formula; space group; case; method; result
orthorhombic ordered In0.5Ga0.5P0.5Sb0.5; Pmm2; ε_biax = +2.4% in the (100) plane, all other strains zero; DFT (PBE); "total energy per atom referenced to zero strain 12.12 meV per atom; mean in-plane stress σ∥ (positive = tensile) 2.772 GPa"
β′-AgZn; -; ε_biax = +2% in the (001) plane, all other strains zero; PET-OMAD-S (machine-learned potential); "total energy per atom referenced to zero strain 7.666 meV per atom; mean in-plane stress σ∥ (positive = tensile) 3.857 GPa"
monoclinic ordered In0.875Ga0.125Te0.5Se0.5; Pm; uniaxially strained by +1% along [100]; rev-vdW-DF2; "total energy per atom referenced to zero strain 0.453 meV per atom; uniaxial stress (+ tensile, − compressive) 0.454 GPa"
monoclinic Co5AgCu2; Pm; (100) plane strained biaxially by -0.8%; EAM (force field); "total energy per atom referenced to zero strain 1.046 meV per atom; mean in-plane stress σ∥ (positive = tensile) -1.725 GPa"
bismuth oxide iodide; -; 2D slab, uniaxial strain εxx = +1%, x ∥ shortest lattice vector; DFT (PBE); "total energy per atom referenced to zero strain 0.621 meV per atom; uniaxial stress as force per unit width (positive for tension) 0.710 N/m"
tetragonal MnFe; P4/mmm; uniaxially strained by +2.4% along [001]; MACE-MPA-0 (machine-learned potential); "total energy per atom referenced to zero strain 4.105 meV per atom; uniaxial stress (+ tensile, − compressive) 5.362 GPa"
hexagonal ScMg2Se3F; P-6m2; (0001) plane strained biaxially by -3%; DFT (PBE); "total energy per atom referenced to zero strain 19.65 meV per atom; mean in-plane stress σ∥ (positive = tensile) -5.821 GPa"
orthorhombic FeCoNi2; Pmm2; (100) plane strained biaxially by -1.2%; MEAM (force field); "total energy per atom referenced to zero strain 3.001 meV per atom; mean in-plane stress σ∥ (positive = tensile) -3.629 GPa"
cubic LAO; Pm-3m; (001) plane strained biaxially by -1.5%; DFT (PBEsol); "total energy per atom referenced to zero strain 6.397 meV per atom; mean in-plane stress σ∥ (positive = tensile) -6.429 GPa"
monoclinic ordered Al0.25In0.75N; Cm; (010) plane strained biaxially by -0.75%; PET-OMAD-S+D3(BJ) (machine-learned potential); "total energy per atom referenced to zero strain 1.285 meV per atom; mean in-plane stress σ∥ (positive = tensile) -1.960 GPa"
monoclinic YSc2AlN4; C2/m; ε_biax = +2% in the (100) plane, all other strains zero; PET-OMat-S (machine-learned potential); "total energy per atom referenced to zero strain 12.49 meV per atom; mean in-plane stress σ∥ (positive = tensile) 8.072 GPa"
orthorhombic ordered Zr0.25Ti0.75S2; C222; (001) plane strained biaxially by -1.5%; MACE-MPA-0 (machine-learned potential); "total energy per atom referenced to zero strain 1.958 meV per atom; mean in-plane stress σ∥ (positive = tensile) -1.014 GPa"